Computed values

Compound, Symmetry, Case, Theory, Remark, Result
sapphire (Al2O3), -, "Ga–vacancy complex (Ga_Al–V_O), net spin 0 μB at charge 0 and 1 μB at charge -1", HISS, such values missed their lab check, "vertical optical transition energy for electron ionization at q = -1 3.32 eV; vertical PL energy, valence band hole captured by the defect at q = -1 6.13 eV"
c-In2O3, -, "Mg–vacancy complex (Mg_In–V_O), on the In site with 6 O neighbours at a mean 2.19 Å, net spin 1 μB at charge +2 and 0 μB at charge +1, in a metastable form at charge +1", DFT (r2SCAN), one charge would lose its carrier to a band; depends on the cell's size; the host also self-traps holes; such energies were too low in their lab check, optical ionization energy (vertical) for hole detrapping from charge +2 0.08 eV
monoclinic HfO2, P21/c, "C on O's site next to a vacancy of O, on the O site with 4 Hf neighbours at a mean 2.20 Å and the O site with 3 Hf neighbours at a mean 2.08 Å, net spin 1 μB at charge -1 and 0 μB at charge -2, in a metastable form at charge -2", DFT (r2SCAN), such energies were too low in their lab check, vertical optical transition energy for electron ionization at q = -2 1.29 eV